{"compound": "Ni4MnCu3", "space_group": "Fmm2", "method": "PET-OMat-S (machine-learned potential)", "formation energy [eV per atom]": 0.00}
{"compound": "tetragonal ScW2Si2", "space_group": "No. 127", "method": "r²SCAN+SOC", "formation energy [eV per atom]": -0.25}
{"compound": "Ge2Y2S5", "space_group": "P-3m1", "method": "r²SCAN+rVV10", "formation energy [eV per atom]": -1.40}
{"compound": "rhombohedral Zr2W3Al", "space_group": "No. 166", "method": "RPA@r²SCAN", "formation energy [eV per atom]": -0.14}
{"compound": "orthorhombic CaTa2O6", "space_group": "No. 44", "method": "MACE-MPA-0 (machine-learned potential)", "formation energy [eV per atom]": -3.13}
{"compound": "trigonal Rb2YScS4", "space_group": "No. 164", "method": "DFT (PBEsol)", "formation energy [eV per atom]": -1.85}
{"compound": "In2Ga2AsP3", "space_group": "P3m1", "method": "r2SCAN meta-GGA", "formation energy [eV per atom]": -0.38}
{"compound": "CrRu2Sn", "space_group": "R-3m", "method": "optB86b-vdW", "remark": "doubtful: it includes the strain energy of another functional's geometry", "formation energy [eV per atom]": -0.04}
{"compound": "TiNbSiGe", "space_group": "Pmm2", "method": "PET-MAD-S 1.6 (machine-learned potential)", "remark": "doubtful: it relaxed to a cell whose proportions differ from the given one's by over 8%", "formation energy [eV per atom]": -0.38}
{"compound": "tetragonal AlW4", "space_group": "No. 87", "method": "HSE06 hybrid DFT", "formation energy [eV per atom]": 0.01}
{"compound": "rhombohedral SiBiSe3", "space_group": "No. 148", "method": "optB88-vdW", "remark": "doubtful: it includes the strain energy of another functional's geometry", "formation energy [eV per atom]": -0.41}
{"compound": "tetragonal RuPtCuAl3", "space_group": "No. 139", "method": "PET-MAD-S 1.6 (machine-learned potential)", "formation energy [eV per atom]": -0.72}
{"compound": "orthorhombic Mg3Hf2ZrPd6", "space_group": "No. 71", "method": "r²SCAN+SOC", "remark": "doubtful: it includes the strain energy of another functional's geometry", "formation energy [eV per atom]": -0.71}
{"compound": "monoclinic ordered Ca2CdSb0.5As0.5Bi", "space_group": "No. 8", "method": "PET-MAD-S 1.6 (machine-learned potential)", "formation energy [eV per atom]": -0.92}
{"compound": "tetragonal MgC2", "space_group": "No. 136", "method": "rev-vdW-DF2", "formation energy [eV per atom]": 0.31, "observed": "formation enthalpy 21 kcal/mol (298 K)"}
{"compound": "orthorhombic TaH", "space_group": "No. 66", "method": "DFT-LDA", "formation energy [eV per atom]": -0.37}
{"compound": "orthorhombic ordered Ba0.5Sr0.5ZrO3", "space_group": "No. 44", "method": "MACE-MPA-0 (machine-learned potential)", "formation energy [eV per atom]": -3.38}
{"compound": "RbBaHgSb", "space_group": "F-43m", "method": "DFT-LDA", "formation energy [eV per atom]": -0.66}
{"compound": "trigonal ordered CdS0.75Te0.25", "space_group": "No. 156", "method": "DFT (PBEsol)", "formation energy [eV per atom]": -0.54}
{"compound": "orthorhombic TiV2Sb", "space_group": "No. 40", "method": "HSE06 hybrid DFT", "remark": "doubtful: it includes the strain energy of another functional's geometry", "formation energy [eV per atom]": -0.35}
{"compound": "BaCdTe2", "space_group": "I-4m2", "method": "WC", "formation energy [eV per atom]": -1.00}
{"compound": "monoclinic Te4Sb3AsI4", "space_group": "No. 8", "method": "PET-MAD-S 1.6+D3(BJ) (machine-learned potential)", "formation energy [eV per atom]": -0.36}
{"compound": "tetragonal Mo2Ru3", "space_group": "No. 139", "method": "HSE06 hybrid DFT", "remark": "doubtful: it includes the strain energy of another functional's geometry", "formation energy [eV per atom]": 0.21}
{"compound": "Ca2MgBiAs", "space_group": "Cmc21", "method": "DFT (PBEsol)", "formation energy [eV per atom]": -0.90}